Computed values

With HSE06 on r²SCAN geometries, we obtain for a Ga atom (with a share of the trapped electrons; neighbours O at 1.81, 1.91 and 1.96 Å; nearest metal In at 2.60 Å; 1.54 Å from the defect) at an O vacancy (charge 0; the missing O was bonded to 1 In and 2 Ga; nearest metals Ga at 1.5 Å, In at 1.7 Å, Ga at 2.5 Å, Zn at 3.3 Å and In at 3.4 Å) in low-density a-InGaZnO₄ (ρ = 5.53 g/cm³) (remark: such values missed their lab check; a learned potential made the glass) a ⁷¹Ga quadrupole coupling constant (C_Q) of -26.6 MHz and a quadrupolar asymmetry parameter ηQ of 0.44.